BEEF-vdW on rev-vdW-DF2 geometries predicts that an ordered monolayer of the phosphonic acid C18H39O3P (R-PO(OH)2 → RPO3H* + H*, R = octadecyl, H* on a surface anion) on clean monoclinic ZrO₂(1̄11) (molecular coverage 2.25 nm⁻², 1 per periodic cell) (remark: not checked against measurements; protons moved, so the layer isn't quite the equation's product) has an average reaction energy per adsorbate (uncoated surface and gas as reference, negative = favourable) of -3.90 eV.